{"formula": "a-In-Zn-O (cation ratio In:Zn = 5:1)", "case": "O atom (bonded to 3 In; 3.49 Å from the defect) at an O vacancy (charge +2; the missing O was bonded to 3 In and 1 Zn; nearest metals Zn at 2.5 Å, In at 2.6 Å, In at 2.7 Å, In at 2.7 Å and In at 3.0 Å)", "xc": "DFT-r2SCAN", "remark": "such values missed their lab check; a learned potential made the glass", "quadrupole coupling C_Q of ¹⁷O [MHz]": 4.02, "field-gradient asymmetry η": 0.70}
{"formula": "amorphous SiO2 with 4.1 OH per nm²", "case": "reaction [C2H3O2]* + Mo(cht)(CO)3 → [C2H3O2]Mo(cht)(CO)2* + CO (Mo(cht)(CO)3 = tricarbonyl(cycloheptatriene)molybdenum) at a full inhibitor layer of acetic acid (bound by AcOH + OH* → C2H3O2* + H2O; 3.4 per nm²), less one molecule per cell,, 1.45 nm² cell", "xc": "optB88-vdW//r²SCAN+rVV10", "remark": "not checked against measurements; one patch of a glass that a learned potential made; the slab has a lower form", "reaction energy (from the separated reactants to the adsorbed products) [eV]": 0.33, "reaction energy (from the separated reactants to the separated products) [eV]": 0.64}